Simulation summary

Q: What does ωB97M-V/SMD//B3LYP-D4 give for the first intermediate of the wet-etch step in which aqueous HF2⁻ breaks the Si-Si bond of SiH(SiH3)2-SiH3 (cluster model of silicon) (1 further explicit water, etchant at 1 mol/L, associative path; at this point: adduct)?
A: The Si(central)–Si(leaving) Wiberg index is 0.97, the IAO atomic charge at the Si centre is 0.33 e, the q_IAO(leaving Si) is 0.35 e and the Wiberg bond index (WBI) for the new Si-F bond is 0.24.

Task: estimate the ωB97M-V/SMD//B3LYP-D4 result for the second transition state in the aqueous oxidation of the Si-Si bond of Si(SiH3)(OH)2-SiH3 (a cluster model of silicon) by HO2⁻ (1 further explicit water, etchant at 1 mol/L, multistep oxidation; at this point: Si-O forms, Si-Si breaks, O-O breaks and H transfer).
Answer: Si(central)–Si(leaving) Wiberg index 0.66, IAO atomic charge at the Si centre 1.27 e and q_IAO(leaving Si) 0.27 e

Task: estimate the ωB97M-V/SMD//B3LYP-D4 result for the first intermediate in the aqueous cleavage of the Si-Si bond of SiH(NH2)2-SiH3 (a cluster model of silicon-rich nitride) by water (3 further explicit waters, in pure water, associative path; at this point: adduct).
Answer: Si(central)–Si(leaving) Wiberg index 0.92, IAO atomic charge at the Si centre 1.15 e, q_IAO(leaving Si) 0.28 e and Wiberg bond index (WBI) for the new Si-O bond 0.57

Task: estimate the ωB97M-V/SMD//B3LYP-D4 result for the second transition state in the aqueous oxidation of the Si-Si bond of Si(OH)3-SiH2F (a cluster model of silicon) by HO2⁻ (3 further explicit waters, etchant at 1 mol/L, multistep oxidation; at this point: Si-O forms, Si-Si breaks, O-O breaks and 3 H transfers).
Answer: Si(central)–Si(leaving) Wiberg index 0.70, IAO atomic charge at the Si centre 1.45 e, q_IAO(leaving Si) 0.95 e and Wiberg index of the developing Si···O bond 0.12

Q: What does ωB97M-V/SMD//B3LYP-D4 give for the intermediate in the aqueous oxidation of the Si-Si bond of SiH2F-SiH3 (a cluster model of silicon) by H2O2 with NH3 (3 further explicit waters, etchant at 1 mol/L, its parts already together, multistep oxidation; at this point: adduct)?
A: The Si(central)–Si(leaving) Wiberg index is 0.92, the IAO atomic charge at the Si centre is 0.93 e, the q_IAO(leaving Si) is 0.29 e and the Wiberg bond index (WBI) for the new Si-O bond is 0.44.

Task: estimate the ωB97M-V/SMD//B3LYP-D4 result for the intermediate in the aqueous oxidation of the Si-Si bond of SiH(OH)-Si on an edge of a ten-atom cage cut from silicon and capped with H, as on a (100) face (a cluster model of silicon) by H2O2 with NH3 (3 further explicit waters, etchant at 1 mol/L, its parts already together, multistep oxidation; at this point: adduct).
Answer: Si(central)–Si(leaving) Wiberg index 0.86, IAO atomic charge at the Si centre 0.86 e and q_IAO(leaving Si) -0.03 e

Q: What does ωB97M-V/SMD//B3LYP-D4 give for the second TS in the oxidation of the Si-Si linkage of the SiH2(SiH3)-SiH3 Si cluster by anionic HO2⁻ in aqueous solution (no further explicit waters, etchant at 1 mol/L, multistep oxidation; at this point: Si-O forms and Si-O breaks)?
A: The Si(central)–Si(leaving) Wiberg index is 1, the IAO atomic charge at the Si centre is 0.23 e, the q_IAO(leaving Si) is 0.43 e and the Wiberg index of the developing Si···O bond is 0.08.

Task: estimate the ωB97M-V/SMD//B3LYP-D4 result for the transition state in the aqueous oxidation of the Si-Si bond of SiH2-Si on an edge of a ten-atom cage cut from silicon and capped with H, as on a (100) face (a cluster model of silicon) by H2O2 with HF (3 further explicit waters, etchant at 1 mol/L, its parts already together, one-step oxidation; at this point: 2 Si-O bonds form, Si-Si breaks, O-O breaks and 4 H transfers).
Answer: Si(central)–Si(leaving) Wiberg index 0.70, IAO atomic charge at the Si centre 0.53 e, q_IAO(leaving Si) 0.01 e and Wiberg index of the developing Si···O bond 0.46